First-principles data

amorphous InGaZnO4 of low density (5.24 g/cm³), O atom (bonded to 2 Ga and 1 Zn; 3.33 Å from the defect) at interstitial H (charge -1; as a hydroxyl; nearest metals Zn at 2.4 Å, Ga at 2.6 Å, In at 2.6 Å, In at 2.7 Å and Ga at 2.9 Å)
functional: r2SCAN meta-GGA
remark: not checked against measurements; a learned potential made the glass; metals trap two of the electrons, and in HSE06 such forms are almost never as stable as charge +1; without the cell's charged background, about 0.2 eV higher per unit of positive charge; with the core hole its sign may differ
initial-state O 1s binding-energy shift (relative to its element's mean in the defect-free film): -0.06 eV
initial-state O 1s binding-energy shift (relative to the same atom without the defect): 0.01 eV

amorphous In-Ga-Zn oxide (In:Ga:Zn = 10:1:1), O atom (bonded to 3 In; 3.24 Å from the defect) at interstitial H (charge -1; as H on metal; nearest metals Zn at 1.8 Å, In at 2.0 Å, In at 2.1 Å, Zn at 3.2 Å and In at 3.3 Å)
functional: r2SCAN meta-GGA
remark: not checked against measurements; a learned potential made the glass; usually not the lowest form at this charge; without the cell's charged background, about 0.2 eV higher per unit of positive charge; with the core hole its sign may differ
initial-state O 1s binding-energy shift (relative to its element's mean in the defect-free film): -0.43 eV
initial-state O 1s binding-energy shift (relative to the same atom without the defect): -0.02 eV

amorphous Ga-Zn mixed oxide with a molar Ga-to-Zn ratio of 1:5, O atom (neighbours Zn at 1.91 Å (which has 3 O), Zn at 1.94 Å (3 O), Zn at 1.95 Å (5 O), Zn at 1.95 Å (4 O); 2.49 Å from the defect) at an O vacancy holding one H (charge -1; as H on metal; the missing O was bonded to 4 Zn; nearest metals Zn at 1.4 Å, Zn at 1.6 Å, Zn at 1.8 Å, Zn at 2.2 Å and Zn at 3.6 Å)
functional: r2SCAN meta-GGA
remark: not checked against measurements; a learned potential made the glass; metals trap two of the electrons, and in HSE06 such forms are almost never as stable as charge +1; without the cell's charged background, about 0.2 eV higher per unit of positive charge; with the core hole its sign may differ
initial-state O 1s binding-energy shift (relative to its element's mean in the defect-free film): -0.32 eV
initial-state O 1s binding-energy shift (relative to the same atom without the defect): -0.72 eV

amorphous Ga2O3, O atom (bonded to 3 Ga; 3.87 Å from the defect) at interstitial H (charge +1; as a hydroxyl; nearest metals Ga at 2.4 Å, Ga at 2.5 Å, Ga at 2.6 Å, Ga at 2.7 Å and Ga at 3.2 Å)
functional: r2SCAN meta-GGA
remark: not checked against measurements; a learned potential made the glass; without the cell's charged background, about 0.2 eV higher per unit of positive charge; with the core hole its sign may differ
initial-state O 1s binding-energy shift (relative to its element's mean in the defect-free film): 0.11 eV
initial-state O 1s binding-energy shift (relative to the same atom without the defect): 0.09 eV

amorphous Ga-Zn mixed oxide with a molar Ga-to-Zn ratio of 1:2, O atom (bonded to 2 Ga; 3.88 Å from the defect) at interstitial H (charge -1; as a hydroxyl; nearest metals Zn at 2.5 Å, Zn at 2.7 Å, Zn at 2.8 Å, Ga at 2.9 Å and Ga at 3.0 Å)
functional: r2SCAN meta-GGA
remark: not checked against measurements; a learned potential made the glass; it may ionize in a larger cell; metals trap two of the electrons, and in HSE06 such forms are almost never as stable as charge +1; without the cell's charged background, about 0.2 eV higher per unit of positive charge; with the core hole its sign may differ
initial-state O 1s binding-energy shift (relative to its element's mean in the defect-free film): -0.88 eV
initial-state O 1s binding-energy shift (relative to the same atom without the defect): 0.01 eV

amorphous In-Ga mixed oxide with a molar In-to-Ga ratio of 2:1, O atom (bonded to 2 In and 1 Ga; 3.40 Å from the defect) at an O vacancy holding two H (charge +2; as one H on metal and a hydroxyl; the missing O was bonded to 3 In and 1 Ga; nearest metals In at 2.1 Å, Ga at 2.1 Å, In at 2.4 Å, In at 2.6 Å and In at 3.3 Å)
functional: r2SCAN meta-GGA
remark: not checked against measurements; a learned potential made the glass; without the cell's charged background, about 0.2 eV higher per unit of positive charge; with the core hole its sign may differ
initial-state O 1s binding-energy shift (relative to its element's mean in the defect-free film): -0.11 eV
initial-state O 1s binding-energy shift (relative to the same atom without the defect): 0.01 eV

amorphous multicomponent oxide with In, Ga and Zn cations in a mole ratio of 4:2:3, O atom (bonded to 2 In, 1 Ga and 1 Zn; 2.77 Å from the defect) at an O vacancy holding one H (charge -1; as H on metal; the missing O was bonded to 1 In, 1 Ga and 2 Zn; nearest metals Zn at 1.6 Å, In at 2.0 Å, In at 2.2 Å, Zn at 2.3 Å and Ga at 3.0 Å)
functional: r2SCAN meta-GGA
remark: not checked against measurements; a learned potential made the glass; it may ionize in a larger cell; metals trap two of the electrons, and in HSE06 such forms are almost never as stable as charge +1; without the cell's charged background, about 0.2 eV higher per unit of positive charge; with the core hole its sign may differ
initial-state O 1s binding-energy shift (relative to its element's mean in the defect-free film): 0.22 eV
initial-state O 1s binding-energy shift (relative to the same atom without the defect): -0.25 eV

amorphous multicomponent oxide with In, Ga and Zn cations in a mole ratio of 3:2:1, O atom (bonded to 2 In and 2 Ga; 3.69 Å from the defect) at an O vacancy holding one H (charge +1; as H on metal; the missing O was bonded to 3 In and 1 Ga; nearest metals In at 1.9 Å, In at 2.2 Å, In at 2.6 Å, Ga at 2.7 Å and In at 3.8 Å)
functional: r2SCAN meta-GGA
remark: not checked against measurements; a learned potential made the glass; without the cell's charged background, about 0.2 eV higher per unit of positive charge; with the core hole its sign may differ
initial-state O 1s binding-energy shift (relative to its element's mean in the defect-free film): 0.39 eV
initial-state O 1s binding-energy shift (relative to the same atom without the defect): -0.03 eV

amorphous In-Ga mixed oxide with a molar In-to-Ga ratio of 3:1, O atom (bonded to 4 In; 2.34 Å from the defect) at an O vacancy (charge +2; the missing O was bonded to 4 In; nearest metals In at 2.4 Å, In at 2.5 Å, In at 2.6 Å, In at 3.1 Å and In at 3.2 Å)
functional: r2SCAN meta-GGA
remark: not checked against measurements; a learned potential made the glass; includes a lasting rearrangement of the glass; without the cell's charged background, about 0.2 eV higher per unit of positive charge; with the core hole its sign may differ
initial-state O 1s binding-energy shift (relative to its element's mean in the defect-free film): 0.25 eV
initial-state O 1s binding-energy shift (relative to the same atom without the defect): 0.26 eV

amorphous In-Zn mixed oxide with a molar In-to-Zn ratio of 2:1, O atom (bonded to 3 In; 2.42 Å from the defect) at interstitial H (charge -1; as H on metal; nearest metals In at 1.8 Å, In at 2.1 Å, In at 2.7 Å, Zn at 3.1 Å and Zn at 3.4 Å)
functional: r2SCAN meta-GGA
remark: not checked against measurements; a learned potential made the glass; usually not the lowest form at this charge; without the cell's charged background, about 0.2 eV higher per unit of positive charge; with the core hole its sign may differ
initial-state O 1s binding-energy shift (relative to its element's mean in the defect-free film): -0.06 eV
initial-state O 1s binding-energy shift (relative to the same atom without the defect): -0.16 eV

amorphous In-Zn mixed oxide with a molar In-to-Zn ratio of 1:5, O atom (bonded to 1 In and 2 Zn; to 1 In and 3 Zn without the defect; 1.52 Å from the defect) at interstitial H (charge -1; as a hydroxyl; nearest metals Zn at 2.4 Å, Zn at 2.5 Å, Zn at 2.5 Å, Zn at 2.6 Å and Zn at 2.7 Å)
functional: r2SCAN meta-GGA
remark: not checked against measurements; a learned potential made the glass; metals trap two of the electrons, and in HSE06 such forms are almost never as stable as charge +1; includes a lasting rearrangement of the glass; without the cell's charged background, about 0.2 eV higher per unit of positive charge; with the core hole its sign may differ
initial-state O 1s binding-energy shift (relative to its element's mean in the defect-free film): -0.51 eV
initial-state O 1s binding-energy shift (relative to the same atom without the defect): 0.01 eV

amorphous multicomponent oxide with In, Ga and Zn cations in a mole ratio of 5:1:6, O atom (bonded to 1 In and 3 Zn; 3.60 Å from the defect) at interstitial H (charge -1; as a hydroxyl; nearest metals Zn at 2.4 Å, Zn at 2.5 Å, Zn at 2.5 Å, Ga at 2.7 Å and In at 2.8 Å)
functional: r2SCAN meta-GGA
remark: not checked against measurements; a learned potential made the glass; it may ionize in a larger cell; metals trap two of the electrons, and in HSE06 such forms are almost never as stable as charge +1; includes a lasting rearrangement of the glass; without the cell's charged background, about 0.2 eV higher per unit of positive charge; with the core hole its sign may differ
initial-state O 1s binding-energy shift (relative to its element's mean in the defect-free film): -0.23 eV
initial-state O 1s binding-energy shift (relative to the same atom without the defect): -0.20 eV

In2O3 (amorphous), O atom (bonded to 4 In; 3.24 Å from the defect) at an O vacancy holding one H (charge +1; as H on metal; the missing O was bonded to 3 In; nearest metals In at 1.9 Å, In at 2.0 Å, In at 2.9 Å, In at 3.6 Å and In at 3.7 Å)
functional: r2SCAN meta-GGA
remark: not checked against measurements; a learned potential made the glass; without the cell's charged background, about 0.2 eV higher per unit of positive charge; with the core hole its sign may differ
initial-state O 1s binding-energy shift (relative to its element's mean in the defect-free film): -0.07 eV
initial-state O 1s binding-energy shift (relative to the same atom without the defect): 0.11 eV

amorphous multicomponent oxide with In, Ga and Zn cations in a mole ratio of 4:1:1, O atom (of a hydroxyl; neighbours Ga at 2.00 Å (which has 6 O), In at 2.18 Å (6 O), In at 2.51 Å (6 O); H at 0.993 Å; 0.99 Å from the defect) at interstitial H (charge +1; as a hydroxyl; nearest metals Ga at 2.4 Å, In at 2.6 Å, In at 2.6 Å, In at 2.9 Å and Ga at 3.2 Å)
functional: r2SCAN meta-GGA
remark: not checked against measurements; a learned potential made the glass; without the cell's charged background, about 0.2 eV higher per unit of positive charge; with the core hole its sign may differ
initial-state O 1s binding-energy shift (relative to its element's mean in the defect-free film): 0.75 eV
initial-state O 1s binding-energy shift (relative to the same atom without the defect): 1.21 eV

amorphous In-Ga-Zn oxide (In:Ga:Zn = 2:1:1), O atom (bonded to 1 In and 3 Zn; 3.08 Å from the defect) at interstitial H (charge +1; as a hydroxyl; nearest metals Zn at 2.4 Å, Ga at 2.5 Å, In at 2.6 Å, In at 2.7 Å and In at 2.7 Å)
functional: r2SCAN meta-GGA
remark: not checked against measurements; a learned potential made the glass; without the cell's charged background, about 0.2 eV higher per unit of positive charge; with the core hole its sign may differ
initial-state O 1s binding-energy shift (relative to its element's mean in the defect-free film): 0.15 eV
initial-state O 1s binding-energy shift (relative to the same atom without the defect): -0.35 eV

amorphous In-Ga-Zn oxide (In:Ga:Zn = 1:3:2), O atom (bonded to 2 In and 1 Ga; 2.72 Å from the defect) at interstitial H (charge +1; as a hydroxyl; nearest metals Ga at 2.5 Å, In at 2.6 Å, Zn at 2.7 Å, Ga at 2.9 Å and Ga at 3.3 Å)
functional: r2SCAN meta-GGA
remark: not checked against measurements; a learned potential made the glass; without the cell's charged background, about 0.2 eV higher per unit of positive charge; with the core hole its sign may differ
initial-state O 1s binding-energy shift (relative to its element's mean in the defect-free film): -0.43 eV
initial-state O 1s binding-energy shift (relative to the same atom without the defect): 0.12 eV